DFT results

* amorphous In-Ga mixed oxide with a molar In-to-Ga ratio of 3:1, In atom (bonded to 5 O; 3.79 Å from the defect) at interstitial H (charge -1; as a hydroxyl; nearest metals Ga at 2.5 Å, In at 2.6 Å, In at 2.9 Å, Ga at 3.0 Å and In at 3.1 Å): r2SCAN meta-GGA (remark: not checked against measurements; a learned potential made the glass; metals trap two of the electrons, and in HSE06 such forms are almost never as stable as charge +1; without the cell's charged background, about 0.2 eV higher per unit of positive charge; with the core hole its sign may differ) initial-state In 1s core-level binding energy shift relative to the In average in the defect-free film 0.02 eV, defect-induced initial-state shift in the In 1s binding energy of the same atom 0.07 eV
* amorphous InGaZnO₄, In atom (bonded to 6 O; 3.92 Å from the defect) at an O vacancy (charge +2; the missing O was bonded to 1 In and 3 Zn; nearest metals Zn at 2.0 Å, In at 2.2 Å, Zn at 2.4 Å, Zn at 2.7 Å and Zn at 3.3 Å): r2SCAN meta-GGA (remark: not checked against measurements; a learned potential made the glass; includes a lasting rearrangement of the glass; without the cell's charged background, about 0.2 eV higher per unit of positive charge; with the core hole its sign may differ) initial-state In 1s core-level binding energy shift relative to the In average in the defect-free film -0.15 eV, defect-induced initial-state shift in the In 1s binding energy of the same atom 0.08 eV
* amorphous oxide with a metal composition of In:Ga:Zn = 2:1:2, In atom (with a share of the trapped electrons; neighbours O at 2.16, 2.18, 2.35, 2.46 and 2.47 Å; nearest metal In at 2.81 Å; 4.37 Å from the defect) at interstitial H (charge -1; as a hydroxyl; nearest metals Ga at 2.3 Å, In at 2.4 Å, Zn at 2.7 Å, In at 2.7 Å and Zn at 2.8 Å): r2SCAN meta-GGA (remark: not checked against measurements; a learned potential made the glass; it may ionize in a larger cell; metals trap two of the electrons, and in HSE06 such forms are almost never as stable as charge +1; without the cell's charged background, about 0.2 eV higher per unit of positive charge; with the core hole its sign may differ) initial-state In 1s core-level binding energy shift relative to the In average in the defect-free film 0.19 eV, defect-induced initial-state shift in the In 1s binding energy of the same atom -0.30 eV
* amorphous oxide with a metal composition of In:Ga:Zn = 3:1:2, In atom (bonded to 5 O; to 6 O without the defect; 2.51 Å from the defect) at an O vacancy (charge +2; the missing O was bonded to 2 In and 2 Zn; nearest metals Zn at 2.1 Å, In at 2.4 Å, In at 2.5 Å, Zn at 2.5 Å and In at 3.2 Å): r2SCAN meta-GGA (remark: not checked against measurements; a learned potential made the glass; without the cell's charged background, about 0.2 eV higher per unit of positive charge; with the core hole its sign may differ) initial-state In 1s core-level binding energy shift relative to the In average in the defect-free film -0.15 eV, defect-induced initial-state shift in the In 1s binding energy of the same atom 0.14 eV
* amorphous In-Ga mixed oxide with a molar In-to-Ga ratio of 1:2, In atom (bonded to 6 O; to 5 O without the defect; 3.75 Å from the defect) at interstitial H (charge -1; as H on metal; nearest metals In at 1.8 Å, Ga at 1.9 Å, Ga at 3.2 Å, In at 3.3 Å and Ga at 3.7 Å): r2SCAN meta-GGA (remark: not checked against measurements; a learned potential made the glass; usually not the lowest form at this charge; without the cell's charged background, about 0.2 eV higher per unit of positive charge; with the core hole its sign may differ) initial-state In 1s core-level binding energy shift relative to the In average in the defect-free film -0.29 eV, defect-induced initial-state shift in the In 1s binding energy of the same atom -0.14 eV
* amorphous In-Zn mixed oxide with a molar In-to-Zn ratio of 1:1, In atom (with a share of the trapped electrons; neighbours O at 2.06, 2.23, 2.24 and 2.26 Å; nearest metal Zn at 2.73 Å; 4.39 Å from the defect) at interstitial H (charge -1; as a hydroxyl; nearest metals Zn at 2.4 Å, Zn at 2.5 Å, In at 2.5 Å, In at 2.6 Å and In at 2.7 Å): r2SCAN meta-GGA (remark: not checked against measurements; a learned potential made the glass; it may ionize in a larger cell; metals trap two of the electrons, and in HSE06 such forms are almost never as stable as charge +1; includes a lasting rearrangement of the glass; without the cell's charged background, about 0.2 eV higher per unit of positive charge; with the core hole its sign may differ) initial-state In 1s core-level binding energy shift relative to the In average in the defect-free film -0.01 eV, defect-induced initial-state shift in the In 1s binding energy of the same atom 0.13 eV
* amorphous In-Ga-Zn oxide (In:Ga:Zn = 5:1:6), In atom (bonded to 5 O; 2.94 Å from the defect) at interstitial H (charge -1; as a hydroxyl; nearest metals In at 2.2 Å, Zn at 2.4 Å, Zn at 2.5 Å, In at 2.5 Å and In at 2.9 Å): r2SCAN meta-GGA (remark: not checked against measurements; a learned potential made the glass; metals trap two of the electrons, and in HSE06 such forms are almost never as stable as charge +1; includes a lasting rearrangement of the glass; without the cell's charged background, about 0.2 eV higher per unit of positive charge; with the core hole its sign may differ) initial-state In 1s core-level binding energy shift relative to the In average in the defect-free film 0.07 eV, defect-induced initial-state shift in the In 1s binding energy of the same atom 0.08 eV
* amorphous oxide with a metal composition of In:Ga:Zn = 4:2:3, In atom (with a share of the trapped electrons; neighbours O at 2.16, 2.18, 2.25 and 2.38 Å; nearest metal Zn at 2.70 Å; 5.1 Å from the defect) at interstitial H (charge -1; as a hydroxyl; nearest metals In at 2.4 Å, In at 2.5 Å, Ga at 2.9 Å, Ga at 2.9 Å and In at 3.1 Å): r2SCAN meta-GGA (remark: not checked against measurements; a learned potential made the glass; it may ionize in a larger cell; metals trap two of the electrons, and in HSE06 such forms are almost never as stable as charge +1; includes a lasting rearrangement of the glass; without the cell's charged background, about 0.2 eV higher per unit of positive charge; with the core hole its sign may differ) initial-state In 1s core-level binding energy shift relative to the In average in the defect-free film -0.07 eV, defect-induced initial-state shift in the In 1s binding energy of the same atom -0.14 eV